| Formula | Symmetry | Case | Method | Remark | Result |
|---|---|---|---|---|---|
| AlH2(N(CH3)3) adsorbed on Al/Cu-terminated θ-CuAl2(101) | - | - | RPBE//rev-vdW-DF2 | the same calculation in rev-vdW-DF2 missed its lab check | formation energy (against Al(s), CH4(g), NH3(g) and H2(g)) 2.81 eV |
| β-Ga₂O₃ | - | Zn(Ga) center, on Ga bonded to 4 O at 1.84 Å on average, magnetization 1 μB per cell at charge 0 and 0 μB per cell at charge -1, not the lowest-energy form at charge -1 | HISS | such values missed their lab check | emission width at 0 K (electron capture at charge 0) 0.60 eV |
| amorphous oxide of Ga and Zn in the atomic ratio 1:2 | - | O atom (bonded to 4 Zn; 2.94 Å from the defect) at an O vacancy holding one H (charge +1; as H on metal; the missing O was bonded to 1 Ga and 3 Zn; nearest metals Zn at 1.7 Å, Zn at 2.3 Å, Zn at 2.5 Å, Zn at 2.6 Å and Ga at 3.3 Å) | HSE06 on r2SCAN geometries | such values missed their lab check; a learned potential made the glass; includes a lasting rearrangement of the glass; the sign means little, as η is near 1 | quadrupole coupling C_Q of ¹⁷O 1.55 MHz |
| pristine (110) surface of rutile SnO₂ | - | ordered monolayer of the amine C4H11N (R-NH2 → RNH2*, R = butyl), packing density 2.33 molecules/nm², 1 per supercell | BEEF-vdW on rev-vdW-DF2 geometries | this kind of calculation missed its lab check; sensitive to the slab's thickness; such changes were mostly too negative | change in work function on coating (the step in the vacuum level, with no band bending) -2.02 eV |
| Re_4 cluster on uncovered β-Mo₂N(001) | - | lowest-energy isomer identified, without surface reaction | RPBE | the same calculation in r2SCAN+rVV10 missed its lab check; rests on an intact structure that is metastable against reacting with the surface | binding energy per atom against isolated adatoms (positive if bound) 0.90 eV; energy to detach one atom as an isolated adatom 1.70 eV; energy per atom relative to the bulk metal 1.86 eV; binding energy per atom against free atoms (positive if bound) 5.19 eV |
| amorphous In-Ga-Zn-O (In:Ga:Zn = 1:1:2) | - | H atom (neighbours Ga at 1.69 Å (which has 3 O), Zn at 1.85 Å (3 O), Zn at 1.92 Å (3 O); nearest O at 2.55 and 2.73 Å) at an O vacancy with one H 3.4 Å away (charge 0; as H on metal; the missing O was bonded to 1 Ga and 3 Zn; the metals nearest to the vacant site are Zn at 1.8 Å, Ga at 1.8 Å, Zn at 2.9 Å, Zn at 3.4 Å and Zn at 3.4 Å) | LAK on r2SCAN geometries | a learned potential made the glass; this form is never the stable one in HSE06 | net s spin on the atom (in its PAW sphere) 0.001 electrons |
| HF-modified a-HfO₂ (0.8 HF per nm² added to the bare surface) | - | recoil ejection of HfF from the surface, centre-of-mass kick of 27.29 eV on HfF along the outward normal, anchored by 5 Hf-O bonds, Hf 2.00 Å under the highest atom, 1.19 nm² cell, 0 K, one trajectory, fragment defined as the kicked atoms plus attached ligands, excluding any that came off | r2SCAN molecular dynamics | a learned potential made the glass | rise of the departing fragment (at 220.3 fs) 6.52 Å; rise of the departing fragment (at 245.8 fs) 7.00 Å; rise of the departing fragment (at 272.8 fs) 7.51 Å |
| SiO₂/Si(001) | - | added Sb atom (bonded to 3 O at 1.92 to 1.98 Å; 3.0 Å into the amorphous SiO2 from the interface) at a Si dangling bond (backed by three O) with Sb in place of the Si (charge 0; 3.0 Å into the amorphous SiO2 from the interface) in a stack | HSE06 ΔSCF | atoms' shifts narrowly missed their lab check; one small model of the interface | difference of the Sb 3d binding energy from that of gaseous SbH3 (the solid's counted from the valence band maximum of Si, and the gas's from the vacuum level) -4.86 eV |
| adsorbate-free Rh(111) | - | O atom (in C3NiO3; bonded to C; O-C 1.14 Å) of the adsorbed product of the step Ni(CO)4 → Ni(CO)3* + CO*, adsorbate coverage of 1.01 per nm² | r2SCAN+rVV10 | the product may have lower forms | height above the adsorbate-free surface's top heavy atom 4.9 Å |
| HfZrO4 | Cmmm | Re on Hf's site, with the pure elements as reservoirs | r2SCAN with HSE06 band edges | not checked against measurements | formation energy with Fermi level in mid gap 7.20 eV; most stable charge with Fermi level in mid gap 0.00 e |
| cleavage of the Si–H bond in Si(SiH₃)₃-H (Si cluster model) by aqueous OH⁻ | - | 2 added explicit waters, c(etchant) = 1 mol/L, along the associative path | ωB97M-V/SMD//B3LYP-D4 | this method missed its lab check | Gibbs energy barrier at 25 °C (largest rise from the reactants or any minimum reached first) 64.7 kJ/mol; log10 of the Eyring rate per bond in s⁻¹ (25 °C, 1 mol/L of etchant) 1.5; log10 of the second-order Eyring rate constant per bond in L mol⁻¹ s⁻¹ (25 °C, dilute limit) 1.5 |
| amorphous oxide of Ga and Zn in the atomic ratio 1:1 | - | O atom (of those within 4 Å) whose 1s level changes most at interstitial H (charge -1) | LAK on r2SCAN geometries | such values missed their lab check; a learned potential made the glass; some sites aren't minima in HSE06; some sites include a lasting rearrangement of the glass; most sites probably have a lower form | size of the quadrupole coupling C_Q of ¹⁷O (mean over the 8 sites where it's bonded to 1 Ga and 2 Zn) 4.03 MHz; size of the quadrupole coupling C_Q of ¹⁷O (mean over the 6 sites where it's bonded to 1 Ga and 3 Zn) 3.12 MHz |
| perovskite-structured LaLuO₃ | - | (111) epitaxial film at a biaxial misfit strain of +2%, P21/c phase, pseudocubic axes chosen so that a ≤ b ≤ c | LDA | not checked against measurements | lattice constant a 4.114 Å; lattice constant b 4.114 Å; lattice constant c 4.161 Å; volume per formula unit 70.36 Å³; mean bond angle at the anions that join octahedra 142.5 degrees; largest deviation of a cell angle from 90° 2.0 degrees |
| (111)-oriented CaTiO₃/CaZrO₃ perovskite superlattice | - | 3/1 cation-layer stacking, stress-free | LDA | not checked against measurements | energy relative to 0.75 perovskite CaTiO3 + 0.25 perovskite CaZrO3 54.0 meV per formula unit |
| surface reaction CH₃CH₂OH* → CH₂CH₂OH* + H* on the (0001) face of ruthenium at an initial methylcyclopentadienyl (MeCp) coverage of 1.9 nm⁻² | - | lateral cell area: 1.59 nm² | harmonic transition-state theory on r2SCAN+rVV10//rev-vdW-DF2 | the same calculation in rev-vdW-DF2 missed its lab check on clean surfaces' barriers; any barrier to entering the layer is left out | log10 of the reaction probability per collision from the gas (300 °C, if the layer doesn't block it) -4.0 |
| cubic AlP | - | vanadium substitutional on Al | HSE06 | this method missed its lab check on levels | emission width at 300 K (hole capture at charge -1) 0.28 eV |
| octafluorocyclobutane adsorbed on chlorinated rutile TiO2(110), with 2.6 terminal Cl and 2.6 bridging Cl per nm² | - | molecular adsorption, coverage 0.87 nm⁻² | r2SCAN+rVV10 | - | deformation energy of the surface 0.03 eV; deformation energy of the adsorbate 0.03 eV; interaction energy of the deformed adsorbate and surface -0.75 eV; nonlocal dispersion term of the adsorption energy -0.48 eV |
| first intermediate in the aqueous cleavage of the Si-Si bond of SiF2-Si on an edge of a ten-atom cage cut from silicon and capped with H, as on a (100) face (a cluster model of silicon) by acid hydrolysis with H3O⁺ | - | 3 further explicit waters, etchant at 1 mol/L, associative path; at this point: adduct | ωB97M-V/SMD//B3LYP-D4 | - | Si-Si Wiberg bond order (bond to the leaving group) 0.93; intrinsic atomic orbital charge on the central Si 1.14 e; intrinsic atomic orbital charge on the leaving Si -0.02 e; Si-O Wiberg bond order (new bond) 0.34 |
| bare SrO-terminated tetragonal SrTiO₃(001) after adsorption of 5.0 HF per nm² | - | A = 1.21 nm² per surface cell | r2SCAN+rVV10 | a rebuilt layer, which a real surface needn't reach | mean Bader charge before the modification (lifted surface Sr bonded to 4 F of the added atoms) 1.61 e; mean Bader charge after the modification (lifted surface Sr bonded to 4 F of the added atoms) 1.72 e |
| 1T-CdBr₂ bilayer in the AA (AbC AbC) configuration | - | atomic planes listed from the bottom, A/B/C for anions and a/b/c for cations | rev-vdW-DF2 | not checked against measurements | interlayer shear mode of rigid layers 13.4 cm-1; interlayer breathing mode of rigid layers 25.7 cm-1 |
| Si | - | (Au(Si)–Se(Si)) defect complex, q = 0, S = 1/2, approximate Cs symmetry | HSE06 | sensitive to the k-mesh | net spin on all the Au atoms 0.20 electrons; net spin on all the Se atoms 0.01 electrons; net spin on all the Si atoms 0.79 electrons |
| α-quartz SiO2(10-10) with 7.6 vicinal silanols per nm² | - | C atom (bonded to 3 H and Ga; one of 3 alike) of intact adsorbed GaMe3, coverage 0.76 per nm² | r2SCAN+rVV10 | - | shortest bond length C-H 1.09 Å; longest bond length C-H 1.10 Å; bond length C-Ga 1.98 Å; height above the adsorbate-free surface's top heavy atom 1.9 Å |
| cubic ScAl | Pm3̄m, No. 221 | Os diffusion via vacancies, Os substituting for Sc together with an Sc vacancy as the initial state, whose lowest-energy solute-vacancy complex places Os on an Al site | optB86b-vdW on r2SCAN geometries | not checked against measurements; the host rearranges differently round the pair and the lone vacancy | solute-vacancy binding energy (positive if they attract) 0.67 eV |
| Al(CH₂CHCH₂)(C₂H₅)* dissociation to Al(CH₂CHCH₂)* + C₂H₅* on Ni₂Al₃(101̄1)-Al | - | - | rev-vdW-DF2 | this method missed its lab check; the saddle has no imaginary mode on a rigid slab; the barrier may be too low, as DFT didn't follow the whole path | activation barrier from the adsorbed reactant 0.86 eV |
| cubic PtAl₂ | Fm3̄m, No. 225 | argon trapped by the aluminum vacancy, Ar coordinated by 4 Pt and 6 Al | r²SCAN | - | shortest Ar-Pt distance 2.76 Å; shortest Ar-Al distance 3.08 Å; distance of Ar from the nearest ideal Al site (a vacated one) 0.00 Å |
| α-Al₂O₃ | - | (Hf(Al)–La(Al)) defect complex, charge 0, spin 1/2, about C3 symmetry, nucleus: La with 9 O at 2.16 to 2.98 Å, part of the defect, 3.0 Å from the atom with the most spin | PBEsol on HSE06 geometries | hardly checked against measurements for such a metal; the isotropic part lacks core polarization | isotropic ¹³⁹La hyperfine coupling a 26.0 MHz; axial ¹³⁹La hyperfine coupling b (A∥ = a + 2b) 8.74 MHz |
| amorphous In-Ga-Zn-O (In:Ga:Zn = 1:2:1) | - | Ga atom (neighbours O at 1.86, 1.87 and 1.90 Å; H at 1.56 Å; nearest metal Ga at 2.99 Å; 1.56 Å from the defect) at interstitial H (charge -1; as H on metal; nearest metals Ga at 1.6 Å, Zn at 2.2 Å, Zn at 2.6 Å, Ga at 3.1 Å and Ga at 3.2 Å) | HSE06 on r2SCAN geometries | such values missed their lab check; a learned potential made the glass; usually not the lowest form at this charge; includes a lasting rearrangement of the glass | quadrupole coupling C_Q of ⁷¹Ga -20.4 MHz; field-gradient asymmetry η 0.67 |
| monoclinic YAl₃N₄ | Cm, No. 8 | Rh(Al) center, ordered-alloy cell, site 2a, N coordination number 4, mean interatomic distance to these N atoms 1.95 Å | DD-RSH-CAM | - | emission width at 300 K (hole capture at charge -1) 0.57 eV |
| adsorbate-free Co(0001) | - | Cl atom (bonded to 3 Co of the surface; one of 2 alike) of reacted GaCl3 (split into ClGa (on Co) and 2 × Cl (on Co)), adsorbate coverage of 1.19 per nm² | r2SCAN ΔSCF on r2SCAN+rVV10 geometries | its lab check passed, but had no case like this; other products may be lower | core-level Cl 2p3/2 binding energy (from the Fermi level, calibrated to one measured line) 198.67 eV |
| bare Mo(110) | - | ordered monolayer of the thiol C11H25NS (R-SH → RS* + ½ H2, R = 11-aminoundecyl) | optB88-vdW on rev-vdW-DF2 geometries | this kind of calculation missed its lab check | packing density with the lowest energy per molecule (out of 3.58, 4.09 and 4.77) 3.58 molecules/nm² |
| cubic diamond (C) | - | (Ge(C)–Cᵢ) defect complex, charge state +1, C1 symmetry, close to Cs | PBEsol at r2SCAN's lattice | - | bond length C-C (the shortest at the defect) 1.303 Å |
| reaction HfF₄(g) + Si₂Cl₆(g) → Hf(SiCl₃)F₃(g) + SiCl₃F(g) | - | - | ωB97X-D3(BJ) | an atom bridges the metal and another atom in the product | Hf-Si distance (new bond in the first product) 2.67 Å; Hf-Si Mayer bond order (new bond in the first product) 0.72; Hirshfeld charge on the Hf in the first product 0.81 e |